Simulation summary

With rev-vdW-DF2 on r2SCAN+rVV10 geometries, we obtain for the reaction Si-OH + HCl → Si-Cl + H2O of one molecule with one Si-OH bond in SiO$_{2}$ glass with six Si atoms per OH group (represented by Si$_{36}$O$_{75}$H$_{6}$) (for a representative 1.62 Å bond between the Si under attack (bound to 4 O) and the leaving-group O (bound to 1 H and 1 Si, bond angle 122°)) (remark: not checked against measurements; the glass is a bond-switching model) an insertion energy of the intact molecule from the gas phase to a site beside the bond in the empty glass of -0.33 eV. With one-shot HSE06 on r2SCAN+rVV10 orbitals and geometries, we obtain for an isolated slab with 6 metal-atom layers built from bulk ferroelectric Pca21 HfO$_{2}$ in the (100) orientation (c as polar axis, both surfaces N-substituted, each with 1 × 2 N replacing 1 × 3 O per 25 Å²) (remark: this method missed its lab check; the k-mesh can miss a band edge) a depth of the bulk valence band maximum below the average of the two surface vacuum levels of 8.61 eV. Calculations on a Co$_\text{Hf}$ center in ordered Hf$_{0.5}$Zr$_{0.5}$O$_{2}$ [Pc] (total magnetic moment 3 μB for q = -2 and 2 μB for q = -3) with r²SCAN (remark: such values missed their lab check) yield an energy released on relaxing charge state -2 from the equilibrium geometry of charge state -3 to its own of 1.26 eV, a Huang–Rhys factor S for relaxation in charge state -2 from the geometry of charge state -3 of 48, an effective mode energy in charge state -2, one-dimensional -2/-3 configuration coordinate of 22 meV and an effective mode energy in charge state -3, one-dimensional -2/-3 configuration coordinate of 17 meV. Calculations on P42/nmc tetragonal ZrO$_{2}$, Be on 3.12% of cation sites, compensating O vacancies on 1.56% of O sites (epitaxially strained to the (111) plane of the polar phase at -2% biaxial strain, in its own lowest-energy orientation, single Zr$_{31}$BeO$_{63}$ SQS) with r2SCAN+rVV10 (remark: not checked against measurements) yield an ε$_{∞}$ (mean) of 5.00. With B3LYP-D4/C-PCM with no outer waters, we obtain for [Mn(NH$_{3}$)$_{3}$(OH)(H$_{2}$O)]⁺(aq) (trigonal bipyramidal, sextet) a highest harmonic vibrational frequency of 3839 1/cm. With ωB97X-D3(BJ), we obtain for gaseous AsOF2⁺ (singlet, cation of: difluorooxoarsenic) a net Hirshfeld charge on the As atom of 1.11 e, a net Hirshfeld charge on the O atom of -0.12 e and a per-atom F Hirshfeld charge of 0.01 e. With rev-vdW-DF2, we obtain for an adatom of Cl on free-standing monolayer 1T-HfS2 a most stable charge state for E$_{F}$ at midgap of -1 e. Calculations on a Zn atom (bonded to 4 O; to 5 O without the defect; 2.44 Å from the defect) at an O vacancy holding one H (charge +1; as H on metal; the missing O was bonded to 2 In and 2 Zn; nearest metals Zn at 1.7 Å, In at 2.3 Å, Zn at 2.4 Å, In at 2.8 Å and Zn at 4.3 Å) in low-density amorphous InGaZnO$_{4}$ (5.24 g/cm³) with r²SCAN (remark: such values missed their lab check; a learned potential made the glass; includes a lasting rearrangement of the glass) yield a zinc-67 quadrupolar coupling C_Q of -26.1 MHz and an EFG asymmetry parameter η of 0.65. Calculations on an As$_\text{Si}$ center in beta-silicon nitride (spin magnetic moments of 1 and 0 μB in charge states 0 and -1, respectively, metastable in charge state -1) with HSE06 (remark: one charge is never the lowest (negative U); one vibration describes it poorly; such values missed their lab check) yield a Huang–Rhys factor S for relaxation in charge state 0 from the geometry of charge state -1 of 36, an effective mode energy in charge state 0, one-dimensional 0/-1 configuration coordinate of 36 meV, a Huang–Rhys factor S for relaxation in charge state -1 from the geometry of charge state 0 of 33, an effective mode energy in charge state -1, one-dimensional 0/-1 configuration coordinate of 34 meV, a spectral width of the emission at T = 0 K (e⁻ capture, initial q = 0) of 0.47 eV and a full width at half maximum of the emission band at 0 K for hole capture at charge -1 of 0.56 eV. With r2SCAN+rVV10, we obtain for the rutile modification of TiO$_{2}$ ((110) film clamped to the lattice of IrO2, space group Cmm2) (remark: not checked against measurements) an average distance from Ti to its bonded neighbors of 1.931 angstrom, a minimum first-shell bond length R$_{min}$ of Ti of 1.858 angstrom, an effective number of neighbours coordinating titanium of 5.1, a max. Ti displacement from ideal site of 0.22 angstrom and a max. O displacement from ideal site of 0.02 angstrom. With HSE06 on r2SCAN geometries, we obtain for β-Ga2O3 (C2/m) with S on 5.56% of the O sites (3.2×10²¹ cm⁻³) (periodic array of neutral dopants, site beside 3 Ga (1 of them tetrahedral), at the undoped r2SCAN lattice, no spin-orbit coupling) (remark: not checked against measurements) a number of itinerant carriers in the host bands per dopant of 0.00, a computed band gap of the pristine host of 4.151 eV and a computed occupied–unoccupied gap of the doped cell on the sampled k-grid of 3.418 eV. Calculations on the reaction NiCp2(g) + SiH3N(CH3)2(g) → NiSi(s) + 2 CpH(g) + CH3NCH2(g) + H2(g) with ωB97M-V with measured sublimation enthalpies and rev-vdW-DF2's formation energy of the solid (remark: this method missed its lab check) yield a ΔH(298 K) of reaction of -0.52 eV. Calculations on the gas-phase reaction ScCp2(nPr) → ScCp2 + nPr with a collision-limit estimate on r2SCAN-D4//PBE0-D3(BJ) (remark: not checked against measurements) yield an upper bound on log10(k∞/s⁻¹) at 200 °C of -5.2, an upper bound on log10(k∞/s⁻¹) at 300 °C of -0.7 and an upper bound on log10(k∞/s⁻¹) at 400 °C of 2.4. Calculations on the As_Si defect 3.1 Å beneath the Ni-terminated (100) surface of δ-Ni$_{2}$Si (axis convention b < a < c) with r2SCAN+rVV10 on rescaled rev-vdW-DF2 geometries (remark: the same calculation in rev-vdW-DF2 missed its lab check on pure metals; run without spin, though it may be magnetic) yield a segregation energy E$_{seg}$ with respect to the same type of site at a depth of 3.5 Å (negative if this site is favoured) of -0.06 eV. With r2SCAN on HSE06 geometries, we obtain for a Na$_\text{Ga}$ center in gallium nitride (charge -1, spin 1/2, about Cs symmetry, nucleus: Ga with 4 N at 1.87 to 1.98 Å, 3.96 Å from the atom with the most spin, mean of 2 alike) (remark: the isotropic part lacks core polarization; in a test radical the isotropic part was over 25% off the all-electron value) a ⁶⁹Ga isotropic hyperfine coupling of -9.30 MHz and an axial hyperfine coupling constant b of ⁶⁹Ga (with A∥ = a + 2b) of 0.26 MHz. Calculations on one CH4 molecule in amorphous SiBCN with 8 at.% H (Si$_{28}$B$_{24}$N$_{54}$C$_{8}$H$_{10}$ model) (at one cell's bottleneck, in a ring of 5 Si, 3 B, 2 C and 6 N atoms, centred 1.58 Å from the nearest atom of the undisturbed glass, closest contact H to B 1.81 Å) with r2SCAN+rVV10 (remark: not checked against measurements; the glass is a bond-switching model; for the intact gas, which may also react with the glass) yield a gas permeation barrier, taken as the maximum insertion energy along the easiest path through the glass with respect to the free gas of 1.66 eV, an energy barrier for diffusion along the easiest path through the glass (highest point minus lowest-energy site) of 2.06 eV and a ΔE$_{ZPE}$ for the barrier to permeation of 0.13 eV. Calculations on a P4mm BaTiO$_{3}$(001) slab between two SrO-terminated SrIrO$_{3}$(001) electrodes held at the same potential (17 cation layers, TiO$_{2}$-terminated, cubic perovskite SrIrO$_{3}$ strained to match the film, abrupt interfaces, single domain) with PBEsol on r2SCAN+rVV10 geometries (remark: not checked against measurements; a band edge may be pinned at the Fermi level) yield an electric field across the film thickness (negative when opposing the polarisation) of -1.8 MV/cm. With transition-state theory on optB88-vdW//r2SCAN+rVV10 (no better than guessing on published processes), we obtain for the initial uptake of Mo(CO)6 after the inhibitor HCOOH (100 Pa; a full layer wherever it stays) on pair of bare Mo(110) and, as its reference, amorphous SiO$_{2}$ with 4.1 OH/nm² (precursor gas at 10 Pa) (remark: r2SCAN+rVV10 missed its lab check on sticking probabilities; first steps on ideal surfaces, not a film's selectivity; one patch of a glass that a learned potential made; the slab has a lower form; this approach missed its lab check on selectivity; uptake on SiO2 is rough) a base-10 logarithm of the uptake rate on Mo(110) relative to SiO$_{2}$ at 150 °C of -7.9 and a base-10 logarithm of the uptake rate on Mo(110) relative to SiO$_{2}$ at 250 °C of -7.2. Calculations on the gas-phase reaction BiH2(SH) → BiH2 + SH with a collision-limit estimate on ωB97M(2)//PBE0-D3(BJ) (remark: not checked against measurements) yield an upper bound on log10(k∞/s⁻¹) at 200 °C of -8.0, an upper bound on log10(k∞/s⁻¹) at 300 °C of -3.7 and an upper bound on log10(k∞/s⁻¹) at 400 °C of -0.6. With r2SCAN+rVV10, we obtain for the polar Pca2₁ phase of Hf$_{0.5}$Zr$_{0.5}$O$_{2}$ with 6.25 cat.% Ga and compensating vacancies on 1.56% of O sites ((001) growth plane, +1% biaxial strain, disorder represented by a single quasi-random Hf$_{15}$Zr$_{15}$Ga$_{2}$O$_{63}$ supercell) a crystallographic density of 7.968 g/cm³ and an effective frequency of the polar phonons of 283 1/cm. Calculations on an O atom (bonded to 3 Ga and 1 Zn; 2.71 Å from the defect) at an O vacancy (charge +2; the missing O was bonded to 1 In, 1 Ga and 1 Zn; nearest metals Zn at 1.7 Å, Ga at 2.0 Å, In at 2.3 Å, Ga at 2.6 Å and Ga at 2.8 Å) in amorphous In-Ga-Zn oxide (In:Ga:Zn = 1:3:2) with r²SCAN (remark: such values missed their lab check; a learned potential made the glass) yield a C_Q (e²qQ/h) of ¹⁷O of 2.81 MHz and an EFG asymmetry parameter η of 0.70. Calculations on a neutral C atom on P's site in clean GaP(001)-(2×4) with surface heterodimers (2.36 nm² surface cell) with r2SCAN+rVV10 (remark: this method missed its lab check; includes a rearrangement of the surface) yield a segregation energy from the seventh atomic layer to the top atomic layer (negative if favourable) of 0.63 eV. With CCSD(T)//PBE0-D3(BJ), we obtain for the gas-phase reaction AlH2(N(CH3)2) → AlH(N(CH3)2) + H (remark: not checked against measurements) a reaction enthalpy at 298 K of 360.1 kJ mol⁻¹. With ωB97X-D3(BJ), we obtain for gaseous Si(OMe)⁻ (triplet, anion of: methoxosilicon) a net Hirshfeld charge on the Si atom of -0.61 e, a charge on the MeO ligand from Hirshfeld population analysis of -0.39 e, a Si Hirshfeld spin population of 1.77 and a Hirshfeld spin density on the methoxy group of 0.23. Calculations on the SiCl + F⁺ + 2e⁻ channel in the electron ionization of gas-phase SiFCl with PBE0-D3(BJ)//ωB97X-D3(BJ) (remark: not checked against measurements) yield a thermochemical threshold at 0 K of 23.56 eV. With harmonic transition-state theory on rev-vdW-DF2, we obtain for the conversion of adsorbed CH$_{3}$ and adsorbed oxygen into adsorbed CH$_{2}$ and adsorbed OH on Pt(111) (remark: this method missed its lab check on barriers) a log10 of the forward rate coefficient in s⁻¹ per surface site at 200 °C, for unit coverages of the reactants of -2.0, a log10 of the forward rate coefficient in s⁻¹ per surface site at 300 °C, for unit coverages of the reactants of 0.5, a log10 of the forward rate coefficient in s⁻¹ per surface site at 400 °C, for unit coverages of the reactants of 2.2 and a common logarithm of the rate constant of the back reaction in s⁻¹ per site, at 300 °C and unit coverages of 2.4. Calculations on a step running parallel to [010] on Al-terminated (100) terraces of ruthenium aluminide [Pm$\bar{3}$m] (unreconstructed, one layer high, from the vicinal (201) surface with terraces 6.0 Å wide, second lowest-energy edge termination in PBEsol at midway chemical potentials, whose least coordinated atom is Al with 8 neighbours, with 0.5 fewer Al atoms per period than the crystal and its terraces would have) with PBEsol (remark: the same calculation in r2SCAN+rVV10 missed its lab check) yield an E$_{step}$ per period (μ halfway between the pure-element limits) of 1179 meV, a formation energy per unit length of step edge (chemical potentials centered between the pure-element bounds) of 396.1 meV/Å, a ledge energy per edge period in equilibrium with a pure ruthenium reservoir of 872 meV and a ledge energy per edge period in equilibrium with a pure aluminum reservoir of 1486 meV. With ωB97M-V with measured sublimation enthalpies and rev-vdW-DF2's formation energy of the solid, we obtain for the reaction Ti(N(CH3)2)4(g) + Si2Cl6(g) + H2(g) → TiSi2(s) + 4 CH3NCH2(g) + 6 HCl(g) (remark: this method missed its lab check) a ΔH(298 K) of reaction of 8.03 eV. With r²SCAN, we obtain for an O atom (bonded to 3 In and 1 Zn; to 3 In and 2 Zn without the defect; 3.13 Å from the defect) at an O vacancy (charge +2; the missing O was bonded to 4 In; nearest metals In at 2.1 Å, In at 2.3 Å, In at 2.6 Å, In at 2.7 Å and Zn at 3.0 Å) in a-In-Zn-O (cation ratio In:Zn = 1:1) (remark: not checked against measurements; a learned potential made the glass; includes a lasting rearrangement of the glass; without the cell's charged background, about 0.2 eV higher per unit of positive charge; with the core hole its sign may differ) an initial-state oxygen 1s core-electron binding energy minus its mean value in the film without defects of -0.17 eV and an O 1s BE shift (initial state only, same atom, defective minus pristine) of -0.23 eV. Calculations on the gas-phase reaction Cu(hfac)2(AsH3) → Cu(hfac)2 + AsH3 (hfac: hexafluoroacetylacetonato) with PBE0-D3(BJ) (remark: this method missed its lab check) yield a bond strength as the dissociation enthalpy at T = 298 K of 23.0 kJ mol⁻¹ and an entropy of reaction, ΔS$_{rxn}$ (T = 298 K, P = 1 bar) of 109 J/(mol K). With r²SCAN, we obtain for interstitial Co in alpha-Al2O3 [R-3c] (net spin 2 μB at charge +3 and 3 μB at charge +2, in a metastable form at charge +3) (remark: a lower electronic state was found; this method missed its lab check) a (3+/2+) charge transition level above the VBM of 0.63 eV and a (3+/2+) charge transition level below the CBM of 6.52 eV. Calculations on the gas-phase dissociative ionization e⁻ + SiH3(hfac) → SiH3 + hfac⁺ (rearranged) + 2 e⁻ (hfac: hexafluoroacetylacetonato) with r2SCAN-D4//ωB97X-D3(BJ) (remark: not checked against measurements) yield a thermochemical threshold at 0 K of 13.92 eV.